At the ωB97X-D3(BJ) level, gaseous MoCl(CO)4⁻ (singlet, anion of: tetracarbonylchloromolybdenum) shows a largest ∠C–Mo–Cl of 138 °.